Computed values

* Au4Sb (Imma): r²SCAN colour CIELAB (L*) 84, colour CIELAB (a*) -2, colour CIELAB (b*) 2, colour CIELAB (C*) 3
* RuLaBN (P4/nmm): r²SCAN colour CIELAB (L*) 75, colour CIELAB (a*) 7, colour CIELAB (b*) 8, colour CIELAB (C*) 11
* Ga4RhLaGe2 (P4/mmm): r²SCAN colour CIELAB (L*) 80, colour CIELAB (a*) 3, colour CIELAB (b*) 2, colour CIELAB (C*) 4
* Fe3Ni (Pm-3n): r²SCAN colour CIELAB (L*) 82, colour CIELAB (a*) 1, colour CIELAB (b*) 1, colour CIELAB (C*) 1
* NiZr2 (C2/m): r²SCAN colour CIELAB (L*) 81, colour CIELAB (a*) -2, colour CIELAB (b*) 3, colour CIELAB (C*) 4
* Ag5Pt2 (C2/m): r²SCAN colour CIELAB (L*) 81, colour CIELAB (a*) 0.00, colour CIELAB (b*) 5, colour CIELAB (C*) 5
* BiPd7Sb2 (I4/mmm): r²SCAN colour CIELAB (L*) 80, colour CIELAB (a*) 1, colour CIELAB (b*) 6, colour CIELAB (C*) 6
* Bi2AlPd8 (C2/m): r²SCAN colour CIELAB (L*) 82, colour CIELAB (a*) 0.00, colour CIELAB (b*) 5, colour CIELAB (C*) 5
* IrRhNi (I4mm): r²SCAN colour CIELAB (L*) 90, colour CIELAB (a*) 0.00, colour CIELAB (b*) 1, colour CIELAB (C*) 1
* Ti2Hf3Sc (P-62m): r²SCAN colour CIELAB (L*) 80, colour CIELAB (a*) -1, colour CIELAB (b*) -1, colour CIELAB (C*) 1
* Ga2Pd2ZrMg (P-3m1): r²SCAN colour CIELAB (L*) 73, colour CIELAB (a*) 2, colour CIELAB (b*) -4, colour CIELAB (C*) 5
* Sr4SbAs2 (I-42d): r2SCAN+rVV10 colour CIELAB (L*) 57, colour CIELAB (a*) -3, colour CIELAB (b*) -17, colour CIELAB (C*) 17
* La3RhAl3Ge2 (P-62m): r²SCAN colour CIELAB (L*) 77, colour CIELAB (a*) -1, colour CIELAB (b*) 2, colour CIELAB (C*) 2
* Ca2Ag3AuAl4 (P-4m2): r²SCAN colour CIELAB (L*) 87, colour CIELAB (a*) -2, colour CIELAB (b*) 6, colour CIELAB (C*) 6
* Y2MgPd2 (Immm): r²SCAN colour CIELAB (L*) 79, colour CIELAB (a*) -1, colour CIELAB (b*) 18, colour CIELAB (C*) 18
* Zn3MgSr (P4_2/mmc): r²SCAN colour CIELAB (L*) 88, colour CIELAB (a*) -1, colour CIELAB (b*) 3, colour CIELAB (C*) 3